First-principles data

At the r²SCAN+rVV10 level, MnTi3S8 (R-3m) shows a mean Bader charge (Mn) of 1.33 e, a mean Bader charge (Ti) of 1.86 e and a mean Bader charge (S) of -0.86 e.
At the DFT-r2SCAN level, the calcium copper zinc silicide Ca2Cu3ZnSi4 (P-4m2) shows a mean Bader charge (Ca) of 1.38 e, a mean Bader charge (Cu) of -0.45 e, a mean Bader charge (Zn) of 0.03 e and a mean Bader charge (Si) of -0.36 e.
According to DFT-r2SCAN, the calcium cadmium osmium oxide Ca2CdOsO6 (R3) has a mean Bader charge (Ca) of 1.61 e, a mean Bader charge (Cd) of 1.33 e, a mean Bader charge (Os) of 2.54 e and a mean Bader charge (O) of -1.18 e.
At the DFT-r2SCAN level, Tl2VTe3O12 (R-3m) shows a mean Bader charge (Tl) of 0.88 e, a mean Bader charge (V) of 2.28 e, a mean Bader charge (Te) of 3.48 e and a mean Bader charge (O) of -1.21 e.
At the r²SCAN+rVV10 level, K3Cr2VTe6 (C2/m) shows a mean Bader charge (K) of 0.77 e, a mean Bader charge (Cr) of 1.05 e, a mean Bader charge (V) of 1.22 e and a mean Bader charge (Te) of -0.94 e.
At the DFT-r2SCAN level, the potassium bismuth oxide K3BiO4 (P-1) shows a mean Bader charge (K) of 0.84 e, a mean Bader charge (Bi) of 2.36 e and a mean Bader charge (O) of -1.22 e.
At the DFT-r2SCAN level, Ba3Au2Sn7 intermetallic (Cmmm) shows a mean Bader charge (Ba) of 1.23 e, a mean Bader charge (Au) of -1.06 e and a mean Bader charge (Sn) of -0.22 e.
According to r²SCAN+rVV10, the potassium strontium zirconium selenide K2SrZrSe4 (P2/m) has a mean Bader charge (K) of 0.80 e, a mean Bader charge (Sr) of 1.47 e, a mean Bader charge (Zr) of 2.10 e and a mean Bader charge (Se) of -1.29 e.
According to r²SCAN+rVV10, the barium gallium bromide Ba4GaBr3 (P2/c) has a mean Bader charge (Ba) of 1.22 e, a mean Bader charge (Ga) of -2.05 e and a mean Bader charge (Br) of -0.94 e.
At the DFT-r2SCAN level, Ir shows a mean Bader charge (Ir) of 0.00 e.
At the r²SCAN+U level, SrNi(PO4)2 (C2/m) shows a mean Bader charge (Sr) of 1.73 e, a mean Bader charge (Ni) of 1.69 e, a mean Bader charge (P) of 3.86 e and a mean Bader charge (O) of -1.39 e.
According to DFT-r2SCAN, MoPt5Zn4 intermetallic (P4/mmm) has a mean Bader charge (Mo) of 0.94 e, a mean Bader charge (Pt) of -0.70 e and a mean Bader charge (Zn) of 0.64 e.
According to DFT-r2SCAN, the magnesium palladium bismuth antimonide Mg2Pd4BiSb (R-3m) has a mean Bader charge (Mg) of 1.61 e, a mean Bader charge (Pd) of -0.85 e, a mean Bader charge (Bi) of 0.05 e and a mean Bader charge (Sb) of 0.12 e.
According to r²SCAN+rVV10, the nickel indium telluride Ni2InTe3 (P-3m1) has a mean Bader charge (Ni) of -0.05 e, a mean Bader charge (In) of 0.55 e and a mean Bader charge (Te) of -0.15 e.
According to DFT-r2SCAN, BaLa2Ni4Ga2 intermetallic (C2/m) has a mean Bader charge (Ba) of 1.09 e, a mean Bader charge (La) of 1.22 e, a mean Bader charge (Ni) of -0.70 e and a mean Bader charge (Ga) of -0.37 e.
At the DFT-r2SCAN level, Ni4Zn9 (I-43m) shows a mean Bader charge (Ni) of -0.27 e and a mean Bader charge (Zn) of 0.12 e.